## rhombohedral Hg5S2Se2Te (space group R3m)
DFT (r2SCAN) results
volumetric mass density: 7.679 g/cm³
average nearest-neighbour interatomic distance: 2.627 Å
lattice constant a: 4.351 Å
c lattice constant: 53.52 Å
average of the 4 shortest interatomic distances from the Hg site: 2.672 Å